Calculated properties

Compound  System  Method  Remark  E_TS relative to separated reactants [eV]  Reverse reaction barrier [eV]
α-cristobalite SiO2(101) surface with a single-silanol density of 4.9 nm⁻²  reaction O-GaMe2* + O3 → O-GaMe(CH2-OOOH)* (oxidant's insertion; following O-H* + GaMe3 → O-GaMe2* + CH4; the grafted Ga is bonded to one O and one OH of the surface), cell cross-section 1.63 nm² parallel to the surface  rev-vdW-DF2//r²SCAN+rVV10  not checked against measurements; one determinant describes ozone poorly  0.53  2.50